Computed values

formula & symmetry & theory & result \\
\hline
Rb6O2BrCl & Cmmm & r2SCAN+rVV10 & mean Bader basin volume (Rb) 29.4 Å³; mean Bader basin volume (O) 21.1 Å³; mean Bader basin volume (Br) 47.5 Å³; mean Bader basin volume (Cl) 42.7 Å³ \\
strontium palladium arsenide (SrPd9As2) & I41/amd & DFT-r2SCAN & mean Bader basin volume (Sr) 18.2 Å³; mean Bader basin volume (Pd) 17.1 Å³; mean Bader basin volume (As) 15.3 Å³ \\